First-principles data

* gas-phase ion-pair formation e⁻ + Si(OH)(OEt) → Si(OEt)⁺ + OH⁻ + e⁻: CCSD(T)//ωB97X-D3(BJ) (remark: not checked against measurements) minimum energy thermochemically required for the reaction at 0 K 9.64 eV
* TiN (Fm-3m, #225), freestanding 2.99-nm-thick (110)-oriented thin film, conduction along [001] at 300 K, 20 atomic planes thick: r2SCAN (remark: not checked against measurements) Sharvin conductance per unit width with EF shifted by -0.2 eV 36.1 G₀/nm, Sharvin conductance per unit width with EF shifted by -0.1 eV 38.0 G₀/nm, Sharvin conductance per unit width with EF shifted by +0.1 eV 40.5 G₀/nm, Sharvin conductance per unit width with EF shifted by +0.2 eV 41.7 G₀/nm